First-principles data

Task: estimate the LDA result for ordered Hf0.75Ti0.25S2 (#10) (remark: doubtful: it includes the strain energy of another functional's geometry).
Answer: formation energy -1.7 eV/atom

Task: estimate the PBE result for a 2D slab of VReS4.
Answer: formation energy -0.8 eV/atom

Task: estimate the SevenNet-l3i5 (machine-learned potential) result for Sn4GeC3 (#215).
Answer: formation energy 0.7 eV/atom

Q: What does PBEsol give for FeAs4 (C2/c)?
A: The formation energy is -0.1 eV/atom.

Q: What does PBE give for Pb6SSe5 (#12)?
A: The formation energy is -0.6 eV/atom.

Q: What does PBE give for Mg6SeTe5 (#156)?
A: The formation energy is -0.9 eV/atom.

Task: estimate the PBEsol result for Ga3Al5As8 (Cm) (remark: doubtful: it includes the strain energy of another functional's geometry).
Answer: formation energy -0.4 eV/atom

Task: estimate the SevenNet-l3i5 (machine-learned potential) result for InBi (#129).
Answer: formation energy 0.0 eV/atom

Q: What does MACE-MPA-0 (machine-learned potential) give for Mg3CdZn2O6 (P3m1)?
A: The formation energy is -2.1 eV/atom.

Task: estimate the PBE+D3 result for beta-GaAlO3 (remark: doubtful: it includes the strain energy of another functional's geometry).
Answer: formation energy -2.5 eV/atom

Q: What does PW91 give for a 2D slab of WVSe2S2 (remark: doubtful: it includes the strain energy of another functional's geometry)?
A: The formation energy is -0.7 eV/atom.

Q: What does PBE give for Rb2PbSnCl6 (P4/m) (remark: doubtful: it includes the strain energy of another functional's geometry)?
A: The formation energy is -1.5 eV/atom.